r²SCAN+rVV10 shifted to the HSE06 gap gives K$_2$ErYTe$_4$ [P2/m] (remark: 4f levels left out) a computed onset energy in excess of the band gap E$_g$ of 0.99 eV, a direct-transition absorption onset at α = 10 × 10⁴ cm⁻¹ of 2.99 eV, a 589 nm absorption coefficient due to k-conserving transitions of 0.00 per μm and a maximum theoretical PV efficiency for a 0.5-micrometer-thick absorber (direct absorption only) of 3.6 %.